Calculated properties

At the SevenNet-0+D3(BJ) (machine-learned potential) level, GaAl3O6 (space group R3) shows an atomic volume of 8.9 Å3/atom.

According to PBE, ZrTiSi2 (space group Pmmm) (at 3 GPa) has a unit-cell parameter a of 3.770 Å, a b-axis length of 3.860 Å, a c lattice constant of 4.392 Å, a volumetric mass density of 5.072 g/cc, a mean nearest-neighbour (NN) spacing of 2.698 Å and a d<sub>min</sub>(Si–first shell) of 2.698 Å.

At the PBEsol level, cubic SrCdHf<sub>2</sub>O<sub>6</sub> (space group Fm-3m) shows an atomic volume of 13.5 Å3/atom.

According to TPSS, trigonal CdSiN<sub>2</sub> (space group P3m1) has a theoretical VBM–CBM gap of 0.00 eV.

At the PBE level, orthorhombic In<sub>5</sub>GaN<sub>6</sub> (space group Pmm2) ((001) in-plane biaxial strain of +1.5%) shows a unit-cell parameter a of 3.556 Å, a b-axis length of 10.72 Å, a c lattice constant of 4.868 Å, a volumetric mass density of 6.515 g/cc, a mean nearest-neighbour (NN) spacing of 2.120 Å and a d<sub>min</sub>(N–first shell) of 1.986 Å.

At the PBEsol level, In2GaAlO6 (space group Cm) shows a theoretical VBM–CBM gap of 1.80 eV.

According to GFN1-xTB (tight binding), zinc-blende GeC (space group F-43m) ((110) in-plane biaxial strain of -1.5%) has an atomic volume of 12.1 Å3/atom.

At the PBEsol level, In5Al3P7As (space group Cm) (-1.5% biaxial strain in the (001) plane) shows an atomic volume of 23.4 Å3/atom.

At the PBEsol level, cubic RuCo<sub>2</sub>Al (space group Fm-3m) shows an average DOS within approximately ±0.2 eV of the Fermi level of 0.781 states/eV per atom, an avg. Fermi velocity v<sub>F</sub> of 2.910 10⁵ m/s, a spin polarisation near the Fermi level of -23.27 %, a VRH shear modulus G of 85.46 GPa, a Young's modulus E in the Hill approximation of 226.6 GPa and an elastic stiffness constant C<sub>11</sub> of 269.9 GPa.

At the r²SCAN level, trigonal HfTiNbN<sub>3</sub> (space group P3m1) shows an average DOS within approximately ±0.2 eV of the Fermi level of 0.356 states/eV per atom.

At the PBEsol level, tetragonal Zr<sub>2</sub>CN (space group P4/mmm) (+3% biaxial (100) strain at constant perpendicular cell length) shows a lowest optical phonon frequency at Γ (imaginary shown as negative) of 194.7 cm⁻¹.

At the PET-OMAD-S (machine-learned potential) level, antifluorite Mg<sub>2</sub>Sn (space group Fm-3m) (under +3% shear between [001] and [110]) shows a strain energy of 1.794 meV/atom and a shear stress τ of 0.746 GPa.

According to HSE03, a freestanding sheet of ordered W<sub>0.5</sub>Mo<sub>0.5</sub>Te<sub>2</sub> has an E<sub>vac</sub> − E<sub>VBM</sub> of 5.02 eV.

At the PBE level, rhombohedral K<sub>4</sub>CrPtF<sub>12</sub> (space group R-3m) ((0001) in-plane biaxial strain of +0.5%) shows a largest on-site spin moment of 1.605 μ_B, a strain energy of 0.053 meV/atom and an average of the two in-plane principal stresses (tension taken as positive) of 0.131 GPa.

At the PBE level, K2TaSbO6 (space group Fm-3m) (remark: without LO-TO splitting) shows a top zone-centre optical mode of 839 cm⁻¹.

According to PBE, tetragonal Pd<sub>3</sub>Ni<sub>3</sub>Mn<sub>2</sub>N<sub>2</sub> (space group P4mm) has a unit-cell parameter a of 4.005 Å, a c lattice constant of 7.909 Å, a volumetric mass density of 8.290 g/cc, a mean nearest-neighbour (NN) spacing of 2.103 Å, a d<sub>min</sub>(N–first shell) of 1.832 Å and a longest N–neighbour distance in the first coordination sphere of 2.142 Å.

According to MACE-MPA-0 (machine-learned potential), rhombohedral Hf<sub>2</sub>Nb<sub>2</sub>MoC<sub>5</sub> (space group R-3m) (remark: without LO-TO splitting) has a top zone-centre optical mode of 675 cm⁻¹.

At the PBE level, tetragonal ordered Hf<sub>0.25</sub>Zr<sub>0.75</sub>S<sub>2</sub> (space group P-42m) shows a volumetric mass density of 4.748 g/cc, a mean nearest-neighbour (NN) spacing of 2.542 Å, a unit-cell parameter a of 6.278 Å, a c lattice constant of 6.288 Å and an average nearest-neighbor distance at the 2-coordinate S site of 2.617 Å.

At the MACE-MPA-0 (machine-learned potential) level, SnBiSbTe4 (space group I-4m2) shows an enthalpy of formation of -0.14 eV atom⁻¹.

According to PBE+U, monoclinic MnNiP<sub>2</sub>O<sub>8</sub> (space group P2<sub>1</sub>/m) has a magnetization M of 0.42 μB per atom.

At the optB88-vdW level, orthorhombic ordered RbCl<sub>0.6</sub>Br<sub>0.4</sub> (space group Immm) ((001) in-plane biaxial strain of -0.5%) shows an atomic volume of 37.1 Å3/atom.

According to GLLB-SC, a sheet of In4Te2SeS has a theoretical smallest valence-to-conduction band gap at the same k-point of 2.656 eV.

At the r²SCAN level, orthorhombic TaNbO<sub>5</sub> (space group Pmm2) (under +3.38% shear between [100] and [001]) shows a mean nearest-neighbour (NN) spacing of 1.878 Å, a d<sub>min</sub>(Ta–first shell) of 1.848 Å and a longest Ta–neighbour distance in the first coordination sphere of 2.197 Å.

According to HSE06@PBE, alpha-LiFeO2-type LiInO<sub>2</sub> (at 5 gigapascals) has a theoretical smallest valence-to-conduction band gap at the same k-point of 4.287 eV.